Computed values

compound & symmetry & system & theory & remark & result \\
\hline
Ta3In & P4/mmm & -2.4% equibiaxial strain in (100) & DFT-PBEsol & - & calculated Eg 0.00 eV \\
fergusonite LuTaO4 & C2/c & - & DFT (LDA) & doubtful: it includes the strain energy of another functional's geometry & formation energy per atom -3.62 eV/atom \\